| Formula | Space group | System | Functional | Remark | Result |
|---|---|---|---|---|---|
| SnGe | R-3m | (02-21) slab | r²SCAN | - | work function 4.59 eV |
| LaYGa2O6 | R3 | - | r²SCAN | - | mass per unit volume 6.69 g/cm^3; signed distance to the hull of all other phases (positive above) 61 meV atom⁻¹; E_coh 6.02 eV atom⁻¹ |
| CaLa4N4 | I4/m | - | r²SCAN | the magnetic order is undecided | net magnetization 0.11 Bohr magnetons per atom |
| La2Rh5PdB4 | Pmmm | spin-orbit: if heavy | r2SCAN with the coupling to phonons | - | Sommerfeld coefficient γ (r2SCAN, SOC-corrected where applicable) 14.87 mJ/(mol K²) |
| strontium iodate | P21 | - | r2SCAN+rVV10 | - | calculated minimum direct band gap 4.11 eV |
| AgAuZn2 | P4/mmm | - | r²SCAN | - | mass per unit volume 11.63 g/cm^3; signed distance to the hull of all other phases (positive above) 19 meV atom⁻¹; E_coh 2.45 eV atom⁻¹; total DOS at the Fermi energy 0.23 per eV per atom |
| Ca4CrRhV2O12 | P-1 | - | r2SCAN+U | - | min. optical phonon freq. 120 1/cm |
| CsVW2N6 | I41/a | - | HSE | - | calculated E_g 2.35 eV |
| RbNbO3 | P4mm | - | r2SCAN with independent particles and HSE06's gap, at long wavelengths | - | static birefringence Δn (IPA) 0.113; static refractive index in the independent-particle approximation 2.17 |
| Tl2PbIn2S5 | Cm | - | r²SCAN | - | mass per unit volume 6.51 g/cm^3; E_coh 3.32 eV atom⁻¹ |
| MnTiVO4 | P4122 | - | r2SCAN+U | - | B_0 165 GPa |
| HfMoTe2S2 | P-3m1 | - | rev-vdW-DF2 | - | formation energy from the elements -0.94 eV atom⁻¹ |
| zinc tellurite | Pbca | temperature: 300 | Boltzmann equation in PET-OMat, on a structure that the potential relaxed and DFT didn't | - | average lattice thermal conductivity at room temperature from the Boltzmann transport equation with a machine-learned potential 1.01 W m-1 K-1; maximum directional lattice thermal conductivity κ_lat at room temperature (BTE with MLIP force constants) 1.18 W m-1 K-1; smallest principal value of the MLIP-based BTE lattice thermal conductivity tensor at room temperature 0.76 W m-1 K-1; highest-to-lowest directional ratio of lattice thermal conductivity κ_l at room temperature obtained by solving the BTE with a machine learning potential (MLP) 1.55; average lattice thermal conductivity without isotope scattering at room temperature from the Boltzmann transport equation with a machine-learned interatomic potential 1.01 W m-1 K-1; average phonon linewidth-to-frequency ratio at room temperature from the Boltzmann transport equation with a machine-learned interatomic potential 5.81 % |
| AgZn2Ga | P-6m2 | - | r2SCAN+rVV10 | - | net magnetization 0.00 Bohr magnetons per atom |
| hafnium dibromide | P63/mmc | - | HSE06+D3 | - | calculated minimum direct band gap 1.97 eV; mass per unit volume 8.14 g/cm^3; signed distance to the hull of all other phases (positive above) 12 meV atom⁻¹ |
| NiBe3 | Fm-3m | - | r²SCAN | - | formation energy from the elements -0.26 eV atom⁻¹ |